Computed values

CaRh2P2 [No. 139] (compare: structure) was studied in BEEF-vdW against the same structure, where its energy in BEEF-vdW above the lower structure in its try's report equals 12 meV per atom.

CsY3S4 [No. 166] was studied in r2SCAN, where its volume equals 25 Å³/atom.